Computed values

Calculations on Cl-on-Si substitution at the coincidence heterointerface of Pnma NiSi(010) and bilayer graphene (BLG) (substituting for Si 0.8 Å from the interface plane, one solute atom per 1.13 nm², matched at 4:21 surface cells, rotated by 12.6°, graphene strained by 2.4% and 1%) with r2SCAN+rVV10 (remark: not checked against measurements; an idealized interface, with no sites tried inside the graphene; the solute relaxes over 1 Å off that site) yield a segregation energy from a substitutional site in bulk NiSi (negative if bound) of -3.27 eV.
With RPBE, we obtain for Cu substituted for Ni at the Ta-terminated WC-type TaN(0001) // Pnma NiSi(010) coincidence interface (solute coverage 1 atom per 1.42 nm², 5:19 coincidence cell, 7.4° rotation, TaN strained 3.5% and -3%) (remark: not checked against measurements; an idealized interface, with no sites tried inside the TaN) a segregation energy from a substitutional site in bulk NiSi (negative if bound) (most stable site) of -0.64 eV.
Calculations on Ru substitution for Ni at the (101) TB in MnP-type NiSi (substitutional at the most open Ni site, one solute per 1.01 nm²) with DFT (r2SCAN) (remark: not checked against measurements) yield a segregation energy from a substitutional site in bulk NiSi (negative if bound) of 0.32 eV.